{"formula": "an extra Ti atom in organosilicate glass (SiCOH) with one methyl group to each Si", "case": "charge 0, mean over cells' lowest sites", "xc": "r2SCAN", "remark": "this method missed its lab check; the glass is a bond-switching model", "d_min(Ti–X), X = any neighbouring atom [Å]": 1.79}